| compound | case | method | remark | result |
|---|---|---|---|---|
| amorphous SiO2 surface bearing 4.1 OH per square nanometre | etch step (*O)2SiF2 + HF(g) + HF(g) → (*O)SiF3 + *OH + HF(g) (HF breaking the Si-O back bond, with a second HF as the proton's relay; once the site has reacted with 1 HF), at a site where one Si atom starts bonded to F at 1.57, F at 1.58, O at 1.59, O at 1.61 Å, 1.45 nm² cell | r2SCAN+rVV10 | one patch of a glass that a learned potential made; one site of one small amorphous model; the surface is metastable, as it has a lower form | minimum possible magnitude of the TS imaginary frequency 672 cm-1 |
| H-terminated Si(100)-(2×1) with one H per dimer atom | reaction Si-H* + Si2Cl6 → Si-Cl* + SiH(SiCl3)Cl2 (ligand's swap with surface hydrogen; SiCl3 = trichlorosilyl), 1.18 nm² cell | r2SCAN+rVV10 | so low a frequency is only rough | lower bound on the magnitude of the TS imaginary frequency 145 cm-1 |